Computed values

compound & symmetry & case & functional & computed min. direct gap [eV] \\
\hline
Ga2S2Te & #9 & -1.5% uniaxial strain along [100] & GW (G0W0@PBEsol) & 2.753 \\
Mg3Cd2HgS6 & #156 & - & B3LYP & 2.411 \\
Tl2ZrF6 & #164 & at 7.5 GPa & HSE06 & 6.017 \\
AuAlS2 & #166 & - & PBEsol+D3(BJ) & 2.022 \\